First-principles data

Task: estimate the DFT (r2SCAN) result for a palladium atom occupying a gold lattice site in Be12Au (#139) (1 in 4).
Answer: electronic density of states near the Fermi level (within about 0.4 eV) 0.206 states/eV per atom

Task: estimate the DFT (r2SCAN) result for a lithium atom occupying a platinum lattice site in PtTe (#194) (1 in 16).
Answer: a-axis lattice constant 4.231 Å, length of lattice vector c 5.662 Å, average distance from the impurity site to the 8 nearest atoms 2.859 Å and relative variation of the volume per atom 0.350 %